DFT results

r2SCAN+D3(BJ) predicts that Rb<sub>2</sub>LuScS<sub>4</sub> [P-3m1] has a computed band gap of 2.25 eV.